DFT results

PBEsol predicts that orthorhombic AgCu₃Sr₂Te₄ (space group C222) (remark: doubtful: the cell and its end members may not have kept one structure) has a mixing enthalpy with respect to I4/mmm SrAg₂Te₂ and I4/mmm SrCu₂Te₂ of 16.61 meV atom⁻¹.